rearranged form of bare C54-TiSi2(001), after adsorbing 11.5 N per nm², surface area of 1.57 nm² per cell
functional: r²SCAN+rVV10
remark: a rebuilt layer, which a real surface needn't reach; from a provisional projection
mean N-Si ICOHP for added N bonded to 2 Si and 1 Ti: -8.52 eV
avg. N–Si ICOBI, added N coordinated by 2 Si and 1 Ti atoms: 0.85
average ICOHP per N–Ti bond, added N bound to 2 Si and 1 Ti: -3.88 eV
mean N–Ti ICOBI bond order of added N atoms bonded to 2 Si and 1 Ti: 0.70